Simulation summary

At the ωB97X-D3(BJ) level, the reactant complex of the gas-phase ligand exchange SiH(N(CH3)2)3 + Zn(C2H5)2 → SiH(CH2CH3)(N(CH3)2)2 + Zn(N(CH3)2)(C2H5) (singlet) shows a Zn-N distance (bond that the reaction forms) of 2.44 Å and a Zn-N Mayer bond order (bond that the reaction forms) of 0.12.